Computed values

| Formula | Space group | Theory | Remark | CBM effective mass [m0] |
|---|---|---|---|---|
| Tl7InS4 | P3m1 | MS2 | - | 0.23 |
| tetragonal KGaPo2 | I4/mcm | MS-PBEl | - | 0.25 |
| monoclinic InGaAlN3 | Cm | HSE | - | 0.20 |
| rhombohedral Sn2Ge2STe3 | R3m | GGA-PBEsol | doubtful: the gap is so narrow that the bands may be inverted | 0.15 |
| MgPb2ZnTe4 | R3m | TASK | - | 0.63 |
| BaPb3F8 | Pm-3m | SCAN | - | 1.03 |
| AgAlSiO4 | I-4 | r²SCAN | - | 0.46 |
| HgMg3Se4 | P-43m | r²SCAN-L | - | 0.17 |